DFT results

crystal; symmetry; case; theory; mean density of states in a window of roughly ±0.4 eV centred on E_F [states/eV per atom]
L12 TiIr3; -; -; vdW-DF2; 0.751
HfZrCGe; P-6m2; -; HSE03; 0.325
Ti2Ni; Fd-3m; W substitutional on Ti (6-fold site), on 1 of 16 sublattice sites; rev-vdW-DF2; 1.464
Ti4SnPN2; P-6m2; Nb substitutional on Ti (site 2 of 2), on 1 of 16 sublattice sites; r²SCAN+rVV10; 0.514
Ti3Ge; I4/mmm; -; HISS; 0.597
Ba2SrMg; P4mm; neutral Ba-site vacancy (12-fold site), 32 atoms/cell; r²SCAN+D3(BJ); 1.280
MgPtSi; Pnma; Sb substitutional on Si, on 1 of 16 sublattice sites; PBEsol; 0.301
Ni6Au2Cu2In5; P3m1; Pt substituting for Ni (site 2 of 6), 1 in 18; r2SCAN; 0.544
PdCu2In; P4/mmm; -; rev-vdW-DF2; 0.358
Sc2Ni2Si; Immm; -; r2SCAN; 0.694
Mg4SnSb; P4/mmm; neutral C interstitial, 48-atom cell; r²SCAN+rVV10; 0.330
Ta4CuTe4Se4; I-4m2; -; PBEsol; 0.623
Au5AgGa2; I4/mcm; neutral Ga-site vacancy, 32 atoms/cell; MS-PBEl; 0.262
Zr2InGa2; P4/mbm; neutral Zr self-interstitial, 30 atoms/cell; r²SCAN+SOC; 0.491
rock-salt ScSe; Fm-3m; Zr substituting for Sc, 1 in 16; r²SCAN+rVV10; 0.632
Nb3MoCo2Cu2; P4mm; -; HISS; 0.634
Ca2ScPd4Ge3; P-4m2; neutral Ge-on-Pd antisite defect (site 1 of 3), 30 atoms/cell; r2SCAN; 0.508
TiNbSi; Ima2; -; vdW-DF-cx; 0.655
Pt2AgGa; P4/mmm; Al substitutional on Ga, on 1 of 8 sublattice sites; BLYP; 0.254
HfRu3C; Pm-3m; -; r²SCAN+SOC; 0.300
Ir3S8; R-3; Se substitutional on S (4-fold site), on 1 of 24 sublattice sites; r²SCAN+SOC; 0.243
Nb2MoReSe8; Pmm2; -; rVV10; 0.548
Ta2P; I4/mcm; -; SCAN+rVV10; 0.576
ZnAl5S8; I-4m2; neutral Al-site vacancy (4-fold site), 28 atoms/cell; PBEsol; 0.237